rhombohedral KAsF6, uniaxial ε_[11-20] = +3%, ε⊥ = 0; HSE06@PBE; calculated minimum direct band gap 7.249 eV
SnGe9 [Imm2]; PET-OMAD-S (machine-learned potential); enthalpy of formation 0.02 eV/atom